Computed values

Crystal, Case, Theory, Remark, Result
a-InGaZnO4 obtained at a quenching rate of 3 K ps⁻¹, "O atom (bonded to 2 In, 1 Ga and 1 Zn; 2.78 Å from the defect) at an O vacancy holding one H (charge +1; as H on metal; the missing O was bonded to 3 In and 1 Zn; nearest metals In at 2.1 Å, In at 2.1 Å, In at 2.5 Å, Zn at 2.7 Å and Ga at 3.1 Å)", r2SCAN meta-GGA, such values missed their lab check; a learned potential made the glass, ¹⁷O quadrupolar coupling constant C_Q -1.84 MHz; EFG tensor asymmetry 0.32
a-InGaZnO (In:Ga:Zn = 2:1:1), "O atom (bonded to 2 In and 1 Ga at 1.88 to 2.20 Å), no defects, quench #1", LAK on r2SCAN geometries, such values missed their lab check; a learned potential made the glass, ¹⁷O quadrupolar coupling constant C_Q 4.85 MHz
a-InGaZnO (In:Ga:Zn = 1:4:1), "O atom (bonded to 2 Ga and 1 Zn; 3.30 Å from the defect) at an O vacancy holding one H (charge +1; as H on metal; the missing O was bonded to 3 Ga; nearest metals Ga at 1.8 Å, Ga at 2.0 Å, Ga at 2.2 Å, Ga at 3.1 Å and Zn at 3.1 Å)", r2SCAN meta-GGA, such values missed their lab check; a learned potential made the glass, ¹⁷O quadrupolar coupling constant C_Q 5.48 MHz; EFG tensor asymmetry 0.57